r2SCAN+rVV10 gives phosphorus (P-3m1) a heat of formation of 0.05 eV per atom. In experiments on P (red), the formation enthalpy is -18 kJ/mol (298 K). r2SCAN predicts that In5PdZr (P4/mmm) has a heat of formation of -0.35 eV per atom.